PET-OMat-S (machine-learned potential) gives O3-NaRhO2 ((0001)-plane biaxial strain: -0.75%) an energy relative to the unstrained cell of 1.093 meV/atom and a mean in-plane stress, positive in tension of -2.143 GPa.

PET-OMAD-S (machine-learned potential) predicts that YLuO3 [No. 156] ((0001)-plane biaxial strain: +2.4%) has an energy relative to the unstrained cell of 2.304 meV/atom and a mean in-plane stress, positive in tension of 2.564 GPa.

PBE predicts that Cs2BrI [No. 123] ((001) biaxial strain, ε_∥ = -1.5%, ε_⊥ = 0) has an energy relative to the unstrained cell of 1.989 meV/atom and a mean in-plane stress, positive in tension of -0.454 GPa.

PET-MAD-S 1.6 (machine-learned potential) predicts that an atomically thin sheet of SnGeO4 (uniaxially strained by +1.6% along a shortest lattice vector, transverse dimensions unchanged) has an energy relative to the unstrained cell of 3.090 meV/atom and a uniaxial stress, positive in tension of 2.275 N/m.

PBE gives monoclinic hafnium dioxide ((001)-plane biaxial strain: +3%) an energy relative to the unstrained cell of 24.51 meV/atom and a mean in-plane stress, positive in tension of 11.07 GPa.

PBEsol gives GeSi3O8 [No. 47] (+0.75% shear deformation between [001] and [100]) an energy relative to the unstrained cell of 0.283 meV/atom and a shear stress of 1.462 GPa.

PET-OMat-S (machine-learned potential) gives In5GaSb6 [No. 12] (+3.6% shear deformation between [010] and [001]) an energy relative to the unstrained cell of 0.222 meV/atom and a shear stress of 0.050 GPa.

PET-OMat-S (machine-learned potential) predicts that ScGaO3 [No. 12] ((010)-plane biaxial strain: +2.4%) has an energy relative to the unstrained cell of 11.94 meV/atom and a mean in-plane stress, positive in tension of 6.420 GPa.